Simulation summary

DFT-PBE gives VCu2Sn (Ama2) a calculated density of 8.156 g/cc, an average nearest-neighbor distance ⟨dNN⟩ of 2.600 Å, a lattice constant a of 4.351 Å, a cell parameter along the b axis of 9.749 Å, a cell length c of 5.697 Å and an average distance from the Cu site to its first coordination shell of 2.760 Å.
DFT-PBE gives Re3MoO12 (Cmmm) a formation energy per atom of -1.82 eV/atom.
GW (G₀W₀@PBE) predicts that ScGaO3 (R3c) (external pressure of 10 GPa) has a theoretical direct gap Eg,dir of 5.891 eV.
DFT-PBEsol predicts that 15R-ZnS (R3m) has a theoretical direct gap Eg,dir of 2.115 eV. Experiment gives ZnS (sphalerite, F-43m) a band gap of 3.6 eV (at Γ).
DFT-PBEsol predicts that In2MnFeO6 (P-6m2) has a volume of 11.7 Å3/atom.
rVV10 predicts that GeBi4Te7 (P-3m1) has a formation energy per atom of -0.21 eV/atom. Experimentally, it has a formation enthalpy of -0.165 eV/atom.
DFT (LDA) gives hexagonal WN (P-6m2) (-1.5% biaxial strain parallel to (0001)) (remark: without LO-TO splitting) a maximum zone-center phonon frequency (no LO-TO splitting) of 522 cm-1.
PET-OMAD-S (machine-learned potential) predicts that Mg2AuAg (Fm-3m) (-1.5% biaxial strain parallel to (111)) has an E_strained − E_unstrained of 4.249 meV per atom and an avg. in-plane stress (+ = tension) of -2.678 GPa.
PBE+D3(BJ) predicts that InGa3Se3S (P3m1) (under +1.5% shear between [11-20] and [0001]) has an average electron effective mass of 0.12 m₀.
DFT-PBE gives MoNbN2 (P4/mmm) (remark: doubtful: it includes the strain energy of another functional's geometry) a relative energy E_rel (reference: P-6m2 structure) of 84.74 meV per atom.
DFT-PBE predicts that VCoAg (Imm2) (-1.5% biaxial strain parallel to (001)) (remark: doubtful) has a first-shell Co bond distance (max.) of 2.364 Å and a strain perpendicular to the (001) plane of 2.528 %.
PET-OMat-S (machine-learned potential) gives Li4VO4 (I-4) (remark: without LO-TO splitting) a maximum zone-center phonon frequency (no LO-TO splitting) of 714 cm-1.